r²SCAN gives an O atom (bonded to 1 In and 2 Ga; 2.94 Å from the defect) at interstitial H (charge -1; as a hydroxyl; nearest metals Ga at 2.4 Å, Zn at 2.5 Å, Ga at 2.6 Å, Zn at 2.6 Å and Zn at 3.0 Å) in low-density non-crystalline InGaZnO4 (mass density 5.24 g/cm³) (remark: such values missed their lab check; a learned potential made the glass; metals trap two of the electrons, and in HSE06 such forms are almost never as stable as charge +1; includes a lasting rearrangement of the glass) a ¹⁷O QCC (C_Q) of 4.82 MHz and an asymmetry parameter of the nuclear quadrupole interaction of 0.34.